Simulation summary

When Sr2SnSb2(100) (P4/mbm, no. 127) (t_film = 16.4 Å) is calculated with r2SCAN meta-GGA, the mean NN distance is 3.105 Å, the z_max − z_min of the slab's atomic positions is 15.01 Å and the smallest interatomic separation is 2.851 Å.